DFT results

r2SCAN predicts that a (0001)-oriented surface of hexagonal HfC (space group P6_3/mmc) (11.6 Å thin film) has a conduction band minimum below the vacuum level of 3.52 eV.

HSE03 predicts that a sheet of 3R-MoSSe (space group R3m) (2 layers) (remark: doubtful) has a conduction band minimum below the vacuum level of 3.52 eV.

HSE06@PBE predicts that a (11-20)-oriented surface of rhombohedral SnGeSeTe (space group R3m) (4.2 Å thin film) has a conduction band minimum below the vacuum level of 3.66 eV.

PBE gives a (001)-oriented surface of rock-salt CsCl (space group Fm-3m) (10.3 Å thin film) a conduction band minimum below the vacuum level of 1.15 eV.

PBE predicts that a (11-20)-oriented surface of trigonal ZnCdMg2S4 (space group P3m1) (8.1 Å thin film) has a conduction band minimum below the vacuum level of 3.69 eV.

r2SCAN predicts that a two-dimensional structure of hexagonal BAs (space group P6_3/mmc) (4-layer stack) has a conduction band minimum below the vacuum level of 4.95 eV.

rev-vdW-DF2 predicts that a two-dimensional structure of trigonal ZrSSe (space group P-3m1) (2-layer stack) has a conduction band minimum below the vacuum level of 5.47 eV.

PBEsol gives a (100)-oriented surface of tetragonal ThOS (space group P4/nmm) (5.9 Å thin film) a conduction band minimum below the vacuum level of 2.96 eV.

PBEsol gives a (11-20)-oriented surface of rhombohedral HgCdS2 (space group R3m) (8.4 Å thin film) a conduction band minimum below the vacuum level of 4.76 eV.

PBE+D3(BJ) gives a two-dimensional structure of rhombohedral GaInS2 (space group R3m) (2-layer stack) (remark: doubtful) a conduction band minimum below the vacuum level of 4.84 eV.

r2SCAN gives a (11-20)-oriented surface of hexagonal Mg4SSe3 (space group P-6m2) (8.9 Å thin film) a conduction band minimum below the vacuum level of 2.78 eV.

PBEsol gives the (11-20) surface of GaAlO3 (space group R3c) (9.8 Å film) a conduction band minimum below the vacuum level of 4.83 eV.